With HSE, we obtain for Hf on Si's site in β-Si3N4 in P63/m (charge -1, spin 1/2, about Cs symmetry, nucleus: N with 2 Si at 1.65 to 1.68 Å and 1 Hf at 2.00 Å, 2.0 Å from the atom with the most spin, mean of 2 alike) a principal ¹⁴N hyperfine value (smallest in size) of 4.54 MHz, a principal ¹⁴N hyperfine value (middle in size) of 5.00 MHz, a principal ¹⁴N hyperfine value (largest in size) of 8.45 MHz and a core-polarization part of the isotropic ¹⁴N hyperfine coupling of -0.30 MHz.

With PBEsol ΔSCF on r2SCAN+rVV10 geometries, we obtain for an N atom (bonded to 2 H and N; accepting an H bond from O, donating an H bond to O) of intact adsorbed N2H4 on amorphous HfO2 with 6.7 OH per nm² (coverage 0.84 per nm²) (remark: not checked against measurements; one small patch, and a learned potential made the glass) a core-level N 1s binding-energy shift (relative to N bonded to 2 H and N in gaseous N2H4) of -0.63 eV.

Calculations on Fe on Al's site in alpha-Al2O3 in R-3c (charge +2, spin 3/2, about C3 symmetry, nucleus: O with 1 Fe at 1.80 Å and 3 Al at 1.93 to 2.13 Å, 1.8 Å from the atom with the most spin, mean of 3 alike) with PBEsol on HSE06 geometries yield an isotropic ¹⁷O hyperfine coupling a of -3.56 MHz, an axial ¹⁷O hyperfine coupling b (A∥ = a + 2b) of 5.92 MHz, a quadrupole coupling eQVzz/h of ¹⁷O of -4.26 MHz and a net spin on the atom (in its Voronoi cell) of 0.164 electrons.

With r2SCAN ΔSCF, we obtain for an In atom (with a share of the trapped electrons; neighbours O at 2.09, 2.27, 2.28 and 2.39 Å; nearest metal Zn at 2.77 Å; 1.59 Å from the defect) at an O vacancy (charge 0; the missing O was bonded to 1 In, 1 Ga and 2 Zn; nearest metals In at 1.6 Å, Zn at 1.8 Å, Ga at 2.3 Å, Zn at 2.8 Å and Ga at 3.4 Å) in amorphous InGaZnO4 (cooled at 270 K/ps) (remark: not checked against measurements; a learned potential made the glass) a core-level In 3d binding-energy shift (relative to its element's mean in the defect-free film) of -0.29 eV.

With rev-vdW-DF2//r2SCAN+rVV10, we obtain for Hf(OtBu)4 adsorbed on bare Cu2O(111) (not dissociated, surface concentration 0.81E14 cm-2) (remark: not checked against measurements) an adsorption energy (negative if bound) of -2.72 eV.

With ωB97M-V//ωB97X-D3(BJ), we obtain for dissociative electron attachment to gas-phase CrO$_2$(OH)$_2$ yielding O⁻ and CrO(OH)$_2$ (remark: not checked against measurements; unsure, as CCSD(T) disagrees; the double hybrid and the other functionals disagree) a thermochemical threshold energy at 0 K of 2.36 eV.

With transition-state theory on r2SCAN+rVV10, we obtain for GaCl3 adsorbed on amorphous SiO$_2$ with 4.1 OH per 100 Å² of surface (in-plane cell area 1.45 nm²) (remark: not checked against measurements; one patch of a glass that a learned potential made; the slab has a lower form) a Arrhenius activation energy of molecular desorption (250 °C) of 1.29 eV, a log10 of the prefactor of molecular desorption in s⁻¹ (250 °C) of 16.9, a log10 of the rate constant of molecular desorption in s⁻¹ (150 °C) of 1.5, a log10 of the rate constant of molecular desorption in s⁻¹ (250 °C) of 4.5, a log10 of the rate constant of molecular desorption in s⁻¹ (350 °C) of 6.5 and a log10 of the rate constant of molecular desorption in s⁻¹ (450 °C) of 7.9.

Calculations on In,Ta-codoped polar orthorhombic ZrO$_2$ (Pca2₁) with 12.5% In and 12.5% Ta on the cation sites (zero stress, single Zr$_{24}$In$_4$Ta$_4$O$_{64}$ SQS, homogeneous polarization switching via the tetragonal phase) with r²SCAN (remark: the same calculation in r2SCAN+rVV10 missed its lab check; real films switch at far lower fields) yield an intrinsic coercive field from the path's steepest slope (forward) of 16.3 MV/cm and an intrinsic coercive field from the path's steepest slope (backward) of 16.4 MV/cm.